Computed values

With PBEsol, we obtain for Hg substituting for Cd in CdNaK2F6 in I4/m (1 of 4 replaced) a density of states N(E) averaged over approximately E_F ± 0.4 eV of 0.545 states/eV per atom.

Calculations on RuW2Ta3 in P4/mmm with HSE06 yield a density of states N(E) averaged over approximately E_F ± 0.4 eV of 0.388 states/eV per atom.